Simulation summary

sulvanite-type copper vanadium selenide by AMSET without the carriers' screening of phonons (r²SCAN's bands fitted to HSE06's, with spin-orbit coupling) -> AMSET-calculated mobility at 300 K for an electron concentration of 10¹⁹ cm⁻³ 13 cm²/(V s), inverse electron lifetime due to polar phonons in the impurity-free crystal at 300 K 19.2 per ps, Fröhlich scattering fraction for electrons in the impurity-free crystal at 300 K 72 %